First-principles data

ωB97M-V/SMD//B3LYP-D4 predicts that the ScN model cluster Sc(OH)$_{2}$(H$_{2}$O)-NHSc(OH)$_{2}$(H$_{2}$O) at the first transition state of its scandium–nitrogen bond cleavage by H$_{3}$PO$_{4}$ in aqueous medium (3 further explicit waters, etchant at 1 mol/L, a path on which the metal first binds the new group; at this point: Sc-O forms) has a Wiberg index for the partially formed Sc-O bond of 0.10.
DFT (r2SCAN) gives Ti diffusion along the bcc W Σ3[1-10](111) STGB (remark: this method missed its lab check) a segregation energy relative to the most stable site in bulk W (negative = favourable) of 0.07 eV.
DFT (r2SCAN) predicts that a substitutional beryllium dopant in cubic Ag in Fm-3m (remark: not checked against measurements) has a heat of solution of Be from bulk beryllium of 1.04 eV.
r2SCAN+rVV10 predicts that the reaction Si-C + CH3OH → Si-OCH3 + H-C of one molecule with one Si-C bond in a-SiC:H with 42 at.% H (modeled as Si$_{40}$C$_{44}$H$_{60}$) (at one 1.86 Å bond picked as typical, with the attacked Si bonded to 1 H and 3 C, and the leaving C to 4 Si at angles of 95°, 104° and 109° to the bond, at the transition state) (remark: the glass is a bond-switching model) has a wavenumber of the imaginary mode with the remaining glass immobilised of 986 1/cm, a distance between the attacked Si and the leaving C of 2.38 Å, a Si–O distance (attacked atom to the molecule's O) of 1.78 Å, an O(molecule)–H(transferred) distance of 1.11 Å and a C···H distance (leaving atom to transferred atom) of 1.52 Å.
r2SCAN+rVV10 predicts that the etch step F2(g) → F (on the site's neighbour Si) + F (on the site's own Si), with the surface's Si-Si parted (the first reaction of F2 near the Si-Si back bond of (*Si)(*SiH)SiF2; once the site has reacted with 1 HF) on Si(110) surface with each topmost Si atom bonded to one H atom (1.25 nm² cell) has a ZPE correction to the reactant adsorption energy of 0 eV and a zero-point energy correction to the reaction energy relative to the separated reactants of 0.11 eV.
DFT (r2SCAN) predicts that NbAl3 in I4/mmm (D022 structure, in compression along [001], other stresses relaxed) has a separation of the niobium–aluminum neighbours most extended by the load at 0% applied compressive strain of 2.710 Å, a separation of the niobium–aluminum neighbours most extended by the load at 0.8% applied compressive strain of 2.713 Å, a separation of the niobium–aluminum neighbours most extended by the load at 2% applied compressive strain of 2.718 Å, a separation of the niobium–aluminum neighbours most extended by the load at 4% applied compressive strain of 2.728 Å, a separation of the niobium–aluminum neighbours most extended by the load at 6% applied compressive strain of 2.739 Å and a separation of the niobium–aluminum neighbours most extended by the load at 8% applied compressive strain of 2.754 Å.
B3LYP-D4/C-PCM gives the second activated complex formed as H$_{3}$PO$_{4}$ breaks the Si–N bond of Si(NH$_{2}$)(OH)$_{2}$–NH$_{2}$ (a cluster mimicking silicon nitride) in aqueous medium (3 further explicit waters, etchant at 1 mol/L, associative path; at this point: H transfer) a Si–N(leaving group) distance of 1.785 Å and an imaginary frequency (absolute value) of 217 1/cm.
HSE06 ΔSCF gives a Si atom (bonded to 4 O at 1.59 to 1.75 Å; 2.3 Å from the defect's centre; 1.8 Å into the amorphous SiO2 from the interface) at interstitial H (charge +1; 1.4 Å into the amorphous SiO2 from the interface) in a stack of SiO2 on Si(111) (remark: atoms' shifts narrowly missed their lab check; one small model of the interface; the frozen core made Si's shifts 12% too large in test molecules; includes this model's interface dipole) a Si 2p CLS vs. the average BE inside defect-free Si of 4.77 eV.
rev-vdW-DF2 gives the reaction Ti(N(CH3)2)2Cl2* → Ti(CH3NCH2)(N(CH3)2)Cl2* + H* on Al-terminated Al3Ti(110) precovered with 17.1 H per nm² (1.4 nm² cell) (remark: this method missed its lab check on clean surfaces' barriers; the layer rearranges into a higher form than its reference, and a lower one may exist; the barrier may be far too high, as the path may not begin at the reactant's lowest pose; the search may have missed a lower arrangement of the layer; the barrier may be too low, as DFT didn't follow the whole path) an activation energy (E$_{a}$) relative to the adsorbed reactant state of 1.26 eV.
binary-encounter-Bethe (BEB) theory on G0W0 levels//ωB97X-D3(BJ) predicts that gaseous GeF(OH)3 (name: fluorotrihydroxygermane) (remark: not checked against measurements) has an electron impact energy at maximum σ$_{ion}$ of 96 eV.
G0W0@ωB97X-D3(BJ)//ωB97X-D3(BJ) predicts that gaseous P(vinyl) (name: vinylphosphorus) has a negative of the energy of occupied level 1 relative to vacuum, counted from the highest, degenerate levels grouped of 9.6 eV, a negative of the energy of occupied level 2 relative to vacuum, counted from the highest, degenerate levels grouped of 10.2 eV, a negative of the energy of occupied level 3 relative to vacuum, counted from the highest, degenerate levels grouped of 11.5 eV, a negative of the energy of occupied level 4 relative to vacuum, counted from the highest, degenerate levels grouped of 14.7 eV, a negative of the energy of occupied level 5 relative to vacuum, counted from the highest, degenerate levels grouped of 15.2 eV and a negative of the energy of occupied level 6 relative to vacuum, counted from the highest, degenerate levels grouped of 18.0 eV.
harmonic transition-state theory on r2SCAN+rVV10//rev-vdW-DF2 predicts that the reaction CH3CH2OH* → CH3CHOH* + H* on Ir(111) precovered with 1.9 (MeCp) per nm² (1.61 nm² cell) (remark: the same calculation in rev-vdW-DF2 missed its lab check on clean surfaces' barriers) has a decadic logarithm of the forward rate coefficient in s⁻¹ at 200 °C of 7.1, a decadic logarithm of the forward rate coefficient in s⁻¹ at 300 °C of 8.1, a decadic logarithm of the forward rate coefficient in s⁻¹ at 400 °C of 8.8 and a log10 of the reverse rate constant in s⁻¹ at 300 °C, per site at unit coverages of 5.5.
r2SCAN ΔSCF predicts that a hydrogen interstitial defect neighboring a substitutional germanium impurity at the yttrium site in bixbyite Y$_{2}$O$_{3}$ (charge 0, on the Y site with 6 O at 2.28 Å, atom: O with 1 H at 1.00 Å and 3 Y at 2.27 to 2.39 Å, 1.0 Å from the defect) (remark: such values missed their lab check) has an O 1s core-electron binding energy shift (ΔCEBE) relative to the pristine lattice of 1.50 eV, an initial-state contribution to the O 1s core-level shift relative to the perfect crystal of 1.06 eV and a screening contribution to the O 1s binding-energy shift with respect to the pristine crystal of 0.44 eV.
hybrid DFT (HSE06) predicts that a boron interstitial in cubic BN (net spin 1 μB at charge 0 and 0 μB at charge -1) (remark: such values missed their lab check) has a 0 K emission peak width (FWHM) for capture of a CBM electron by the 0 charge state of 0.61 eV and a photoluminescence linewidth at 0 K for recombination of a valence-band hole with the defect in charge state -1 of 0.63 eV.
hybrid DFT (HSE06) gives a substitutional gallium impurity at the aluminum site neighboring a substitutional carbon impurity at the oxygen site in corundum (Al$_{2}$O$_{3}$) (charge +1, spin 1/2, about C1 symmetry, nucleus: C with 1 O at 1.52 Å, 2 Al at 1.94 to 2.04 Å and 1 Ga at 2.01 Å, part of the defect and with the most spin) (remark: this charge is never the stable one) a ¹³C Fermi contact term a of 62.8 MHz, a dipolar ¹³C hyperfine coupling constant T (A∥ = a$_{iso}$ + 2T) of 68.4 MHz, a local spin population from Voronoi analysis of 0.664 electrons, a s contribution to the site's PAW-sphere spin magnetisation of 0.022 electrons and a p-projected spin magnetization within the atom's PAW sphere of 0.366 electrons.
DFT (r2SCAN) predicts that an H atom (neighbours Ga at 1.71 Å (which has 3 O), Ga at 1.80 Å (3 O); nearest O at 2.64 and 2.80 Å) at an O vacancy holding one H (charge +1; as H on metal; the missing O was bonded to 2 Ga and 1 Zn; nearest metals Ga at 1.9 Å, Ga at 1.9 Å, Zn at 2.3 Å, Zn at 3.6 Å and Zn at 3.7 Å) in amorphous oxide with a metal composition of In:Ga:Zn = 1:4:1 (remark: such values missed their lab check, which had only other elements; a learned potential made the glass) has a C_Q(²H) of 0.071 MHz and an asymmetry η$_{Q}$ of the quadrupole coupling tensor of 0.24.